Calculated properties

Q: What does r2SCAN+rVV10 give for SiMe2Cl2 adsorbed on bare Ir(111) (coverage 0.98 per nm², intact) (remark: this method missed its lab check; at best metastable, as a reacted form is lower in r2SCAN+rVV10)?
A: The electronic adsorption energy ΔE_ads, exothermic negative is -0.71 eV.

Task: estimate the RPBE-D3//r2SCAN+rVV10 result for ZnMe2 adsorbed on hydroxylated monoclinic HfO2(-111), with 2.3 terminal OH and 2.3 bridging OH per nm² (coverage 0.76 per nm², intact) (remark: not checked against measurements).
Answer: electronic adsorption energy ΔE_ads, exothermic negative -0.65 eV

Q: What does ωB97M-V//r2SCAN+rVV10 give for EtNH2 adsorbed on fluorinated α-Al2O3(0001), with 15.3 bridging F per nm² (coverage 0.73 per nm², intact) (remark: not checked against measurements)?
A: The electronic adsorption energy ΔE_ads, exothermic negative is -0.34 eV.

Task: estimate the r2SCAN+rVV10 result for MoF6 adsorbed on TiN(111) with a full monolayer of O at the next N lattice sites and 1/3 ML H bonded to the O (coverage 1.08 per nm², intact) (remark: not checked against measurements; an idealized termination; a bond of the surface opens).
Answer: electronic adsorption energy ΔE_ads, exothermic negative -2.12 eV